First-principles data

We ran MACE-MPA-0 (machine-learned potential) on CoCuAl2 in #160 (remark: without LO-TO splitting) and found that its highest Γ-point phonon frequency is 316 cm⁻¹.
We ran DFT (r2SCAN) on ScGaO3 in R32 (remark: without LO-TO splitting) and found that its highest Γ-point phonon frequency is 665 cm⁻¹.
We ran MACE-MPA-0 (machine-learned potential) on LiLaIn6 in P4/mmm (remark: without LO-TO splitting) and found that its highest Γ-point phonon frequency is 218 cm⁻¹.
When FeCoPdNi in #47 is calculated with SevenNet-l3i5 (machine-learned potential) (remark: without LO-TO splitting), the highest Γ-point phonon frequency is 249 cm⁻¹.